crystal & system & method & remark & Pb 4f core-level binding energy shift relative to substitutional Pb on the Mg site in charge state +2 [eV] & Pb 4f initial-state CLS vs. Pb_Mg (q = +2) [eV] & final-state relaxation contribution to the Pb 4f BE shift (reference: Pb on the Mg sublattice at charge +2) [eV] \\
\hline
magnesium oxide (MgO) & $\mathrm{Pb_{Mg}}$ center, charge 0, atom: Pb with 6 O at 2.33 to 2.34 Å, part of the defect & r²SCAN ΔSCF & such values missed their lab check, which had only other elements; the frozen core may make Pb's shifts too large & -2.49 & -2.54 & 0.05 \\